Simulation summary

| Formula | Space group | Functional | Result |
|---|---|---|---|
| AgLaSrTe2S | Cmcm | DFT-HSE06 | theoretical least direct gap 1.94 eV; theoretical band gap with spin-orbit coupling 1.35 eV; theoretical least direct gap with spin-orbit coupling 1.76 eV |
| Fe3CoCa2Sr2O12 | Pm | DFT-HSE06 | theoretical band gap 0.00 eV |
| BaCd2(AsO4)2 | R-3 | DFT-r2SCAN | energy above hull 6 meV/atom; cohesive energy 4.30 eV/atom; density 5.82 g/cm³ |
| LuLiCs2Sb2 | Ibam | r²SCAN+rVV10 | gap slope with pressure -59.9 meV/GPa; theoretical gap slope with log volume 1.22 eV; theoretical least direct gap slope with log volume 0.31 eV; hydrostatic bulk modulus 20.4 GPa |
| CmO(OH) | P2_1/m | DFT-r2SCAN | hole mass (along a) 3.4 m_e; hole mass (along b) 22 m_e; hole mass (normal to the ab plane) 23 m_e |
| Ir9NbZr2 | P4/mmm | DFT-r2SCAN | wavelength (dip in reflectance) 700 nm; reflectance (dip in reflectance) 49 % |
| Ta3SIBr6 | P3m1 | r²SCAN+rVV10 shifted to the HSE06 gap | theoretical onset above band gap 0.00 eV; onset of direct absorption at 10 per μm 1.84 eV; direct absorption at 589 nm 5.3 per μm; efficiency of an ideal solar cell 0.5 μm thick by direct absorption 30.0 % |
| Pt12ZnSn3 | P4/mmm | DFT-r2SCAN | mean interband ε2 from 800 to 2500 nm 30 |
| AgPd2Ca | P4/mmm | DFT-r2SCAN | bulk modulus 97 GPa |
| AuAg3Ba2 | Fmmm | DFT-r2SCAN | unscreened plasma energy of free electrons 3.90 eV; least unscreened plasma energy over polarisations 3.19 eV; lowest plasmon 7.42 eV; plasmonic quality −ε1/ε2 at 633 nm 0.56; sunlight absorbed by an opaque piece 45 %; daylight through a 10 nm film 41 % |
| MnVSe4 | C2/m | r²SCAN+rVV10 | plasma frequency 2.26 eV; rms Fermi velocity 3.64 ×10⁵ m/s; resistivity times mean free path 37.4 ×10⁻¹⁶ Ω m²; lowest plasma frequency 1.70 eV; highest plasma frequency 2.56 eV; resistivity times mean free path along best axis 29.4 ×10⁻¹⁶ Ω m² |
| Mg3Li2Si2 | R3m | r²SCAN shifted to the HSE06 gap | theoretical onset above band gap 1.00 eV; onset of direct absorption at 10 per μm 2.23 eV; direct absorption at 589 nm 8.3 per μm; efficiency of an ideal solar cell 0.5 μm thick by direct absorption 3.9 % |